{"formula": "trigonal Na2PtO6H6", "sg": "P-3", "case": "at 300 K", "xc": "r2SCAN+rVV10", "lattice thermal diffusivity [mm²/s]": 1.4, "specific-heat-weighted anharmonic phonon linewidth in percent of frequency": 2.7}
{"formula": "monoclinic KZn4B3O9", "sg": "P2/c", "case": "at 300 K", "xc": "r2SCAN", "lattice thermal diffusivity [mm²/s]": 0.46, "specific-heat-weighted anharmonic phonon linewidth in percent of frequency": 4.8}
{"formula": "Ba(SCN)Cl", "sg": "P21/m", "case": "at 300 K", "xc": "r2SCAN", "lattice thermal diffusivity [mm²/s]": 0.99, "specific-heat-weighted anharmonic phonon linewidth in percent of frequency": 2.4}